Simulation summary

According to r2SCAN meta-GGA, Ta at the Σ11 (332)[1-10] symmetric tilt grain boundary in bcc Mo (solute replacing Mo at 0.7 Å from the GB plane, coverage of 1 atom per 0.93 nm²) (remark: this method missed its lab check) has a segregation energy from a substitutional site in bulk Mo (negative if bound) of 0.61 eV.